Computed values

gaseous Zr(OMe)3(OSiMe3), name: trimethoxo(trimethylsiloxo)zirconium
functional: B2GP-PLYP-D3(BJ)//ωB97X-D3(BJ)
remark: not checked against measurements; the ion is at best metastable
adiabatic EA: -0.44 eV
vertical detachment energy of the anion: 0.91 eV